DFT results

With r²SCAN+rVV10 shifted to the HSE06 gap, we obtain for C2H6N4O (P2_1/c, no. 14) a n∞ of 1.67, an electronic part of the relative permittivity (εel) of 2.80, a n(589 nm) of 1.70, a long-wavelength birefringence of 0.309, a birefringence Δn at 589 nm of 0.331 and an Abbe number Vd of 38.

With r²SCAN+rVV10 shifted to the HSE06 gap, we obtain for P2Te2S9 (Cc, no. 9) a n∞ of 2.97, an electronic part of the relative permittivity (εel) of 8.82, a n(589 nm) of 3.80, a long-wavelength birefringence of 0.369, a birefringence Δn at 589 nm of 0.679 and an optical absorption edge at 1 μm⁻¹ (direct transitions only) of 2.13 eV.

Calculations on C8H16FeN4Na2O4S2 (P2_1/c, no. 14) with r²SCAN+rVV10 shifted to the HSE06 gap yield a n∞ of 1.67, an electronic part of the relative permittivity (εel) of 2.80, a n(589 nm) of 1.69, a long-wavelength birefringence of 0.067, a birefringence Δn at 589 nm of 0.070 and an Abbe number Vd of 46.

With r²SCAN+rVV10 shifted to the HSE06 gap, we obtain for BiO(NO3) (Aem2, no. 39) a n∞ of 2.05, an electronic part of the relative permittivity (εel) of 4.19, a n(589 nm) of 2.11, a long-wavelength birefringence of 0.137, a birefringence Δn at 589 nm of 0.155 and an Abbe number Vd of 24.

With r²SCAN+rVV10 shifted to the HSE06 gap, we obtain for TlOsBr6 (C2/c, no. 15) a n∞ of 2.80, an electronic part of the relative permittivity (εel) of 7.87, a n(589 nm) of 2.35, a long-wavelength birefringence of 0.123, a birefringence Δn at 589 nm of 0.417 and an optical absorption edge at 1 μm⁻¹ (direct transitions only) of 1.24 eV.

Calculations on KTlSnF6 (P-31c, no. 163) with r²SCAN shifted to the HSE06 gap yield a n∞ of 1.52, an electronic part of the relative permittivity (εel) of 2.30, a n(589 nm) of 1.53, a long-wavelength birefringence of 0.008, a birefringence Δn at 589 nm of 0.007 and an Abbe number Vd of 42.

Calculations on FrHgF4 (C2/c, no. 15) with r²SCAN shifted to the HSE06 gap yield a n∞ of 1.78, an electronic part of the relative permittivity (εel) of 3.16, a n(589 nm) of 2.10, a long-wavelength birefringence of 0.162, a birefringence Δn at 589 nm of 0.703 and an optical absorption edge at 1 μm⁻¹ (direct transitions only) of 2.12 eV.

Calculations on RbY3F10 (Fm-3m, no. 225) with r²SCAN shifted to the HSE06 gap yield a n∞ of 1.52, an electronic part of the relative permittivity (εel) of 2.30, a n(589 nm) of 1.52, an Abbe number Vd of 100, an optical absorption edge at 1 μm⁻¹ (direct transitions only) of 9.57 eV and a computed offset of the absorption onset above the band gap of 0.26 eV.

With r²SCAN shifted to the HSE06 gap, we obtain for RbY(TeO3)2 (Pnma, no. 62) a n∞ of 1.86, an electronic part of the relative permittivity (εel) of 3.45, a n(589 nm) of 1.90, a long-wavelength birefringence of 0.099, a birefringence Δn at 589 nm of 0.112 and an Abbe number Vd of 29.

Calculations on SrTi4(AsO4)6 (R-3) with r²SCAN shifted to the HSE06 gap yield a n∞ of 1.86, an electronic part of the relative permittivity (εel) of 3.45, a n(589 nm) of 1.90, a long-wavelength birefringence of 0.009, a birefringence Δn at 589 nm of 0.008 and an Abbe number Vd of 27.

Calculations on Zn4CoO5 (P3m1, no. 156) with r²SCAN+U shifted to the HSE06 gap yield a n∞ of 1.98, an electronic part of the relative permittivity (εel) of 3.92, a n(589 nm) of 2.12, a long-wavelength birefringence of 0.002, a birefringence Δn at 589 nm of 0.021 and an optical absorption edge at 1 μm⁻¹ (direct transitions only) of 2.31 eV.

Calculations on ScOF (Pmmn, no. 59) with r²SCAN+rVV10 shifted to the HSE06 gap yield a n∞ of 1.82, an electronic part of the relative permittivity (εel) of 3.31, a n(589 nm) of 1.84, a long-wavelength birefringence of 0.152, a birefringence Δn at 589 nm of 0.164 and an Abbe number Vd of 48.

Calculations on Zn2PtBr8 (C2/m, no. 12) with r²SCAN+rVV10 shifted to the HSE06 gap yield a n∞ of 2.40, an electronic part of the relative permittivity (εel) of 5.77, a n(589 nm) of 2.95, a long-wavelength birefringence of 0.264, a birefringence Δn at 589 nm of 0.584 and an optical absorption edge at 1 μm⁻¹ (direct transitions only) of 2.38 eV.

With r²SCAN+rVV10 shifted to the HSE06 gap, we obtain for K2SrNpSe4 (P2/m, no. 10) a n∞ of 2.24, an electronic part of the relative permittivity (εel) of 5.01, a n(589 nm) of 2.45, a long-wavelength birefringence of 0.181, a birefringence Δn at 589 nm of 0.304 and an optical absorption edge at 1 μm⁻¹ (direct transitions only) of 2.27 eV.

Calculations on Ag3(PO4)2 (P1) with r²SCAN shifted to the HSE06 gap yield a n∞ of 2.71, an electronic part of the relative permittivity (εel) of 7.33, a n(589 nm) of 2.60, a long-wavelength birefringence of 0.508, a birefringence Δn at 589 nm of 0.576 and an optical absorption edge at 1 μm⁻¹ (direct transitions only) of 1.58 eV.

With r²SCAN+rVV10 shifted to the HSE06 gap, we obtain for C10H10BrF6N2P (P21/c) a n∞ of 1.68, an electronic part of the relative permittivity (εel) of 2.83, a n(589 nm) of 1.72, a long-wavelength birefringence of 0.332, a birefringence Δn at 589 nm of 0.367 and an Abbe number Vd of 27.

With r²SCAN+U shifted to the HSE06 gap, we obtain for NiV2(NH3)2O6 (Pnma, no. 62) a n∞ of 1.89, an electronic part of the relative permittivity (εel) of 3.59, a n(589 nm) of 1.96, a long-wavelength birefringence of 0.196, a birefringence Δn at 589 nm of 0.216 and an Abbe number Vd of 17.

With r²SCAN+rVV10 shifted to the HSE06 gap, we obtain for C15H12ClN3O5 (P2_1, no. 4) a n∞ of 1.90, an electronic part of the relative permittivity (εel) of 3.61, a n(589 nm) of 2.08, a long-wavelength birefringence of 0.381, a birefringence Δn at 589 nm of 0.392 and an optical absorption edge at 1 μm⁻¹ (direct transitions only) of 2.39 eV.

Calculations on LaYTi2O6 (Pmc2_1, no. 26) with r²SCAN+U shifted to the HSE06 gap yield a n∞ of 2.26, an electronic part of the relative permittivity (εel) of 5.10, a n(589 nm) of 2.51, a long-wavelength birefringence of 0.091, a birefringence Δn at 589 nm of 0.278 and an optical absorption edge at 1 μm⁻¹ (direct transitions only) of 2.30 eV.

With r²SCAN shifted to the HSE06 gap, we obtain for CdNiIO6 (P-31c, no. 163) a n∞ of 2.14, an electronic part of the relative permittivity (εel) of 4.57, a n(589 nm) of 2.27, a long-wavelength birefringence of 0.284, a birefringence Δn at 589 nm of 0.365 and an optical absorption edge at 1 μm⁻¹ (direct transitions only) of 2.50 eV.

With r²SCAN+rVV10 shifted to the HSE06 gap, we obtain for C10H7Br5O2 (Cc) a n∞ of 1.83, an electronic part of the relative permittivity (εel) of 3.35, a n(589 nm) of 1.88, a long-wavelength birefringence of 0.246, a birefringence Δn at 589 nm of 0.275 and an Abbe number Vd of 25.

With r²SCAN shifted to the HSE06 gap, we obtain for Tl3CuCd2F9 (C2/m, no. 12) a n∞ of 1.69, an electronic part of the relative permittivity (εel) of 2.87, a n(589 nm) of 1.71, a long-wavelength birefringence of 0.021, a birefringence Δn at 589 nm of 0.023 and an Abbe number Vd of 51.

Calculations on Ag2MgF8 (P2_1/c, no. 14) with r²SCAN shifted to the HSE06 gap yield a n∞ of 1.75, an electronic part of the relative permittivity (εel) of 3.05, a n(589 nm) of 1.81, a long-wavelength birefringence of 0.423, a birefringence Δn at 589 nm of 0.480 and an Abbe number Vd of 15.

Calculations on C26H20N2O2S4 (P-1, no. 2) with r²SCAN+rVV10 shifted to the HSE06 gap yield a n∞ of 2.12, an electronic part of the relative permittivity (εel) of 4.48, a n(589 nm) of 2.68, a long-wavelength birefringence of 0.846, a birefringence Δn at 589 nm of 2.079 and an optical absorption edge at 1 μm⁻¹ (direct transitions only) of 1.55 eV.